| crystal | space group | system | functional | remark | result |
|---|---|---|---|---|---|
| CrPSe3 | C2/m | - | r²SCAN+rVV10 | - | energy of formation -0.40 eV per atom |
| inverse trirutile WCr2O6 | - | - | r²SCAN+U+rVV10 | - | energy of formation -2.33 eV per atom |
| Os4CaB4 | P4_2/n | NSP calculation | PBE | - | density 12.21 g/cm³; cohesive energy 6.99 eV/atom; states at Fermi level 0.89 per eV per atom |
| AlPtEr | P-62m | - | PBE | 4f levels left out | calculated band gap 0.00 eV |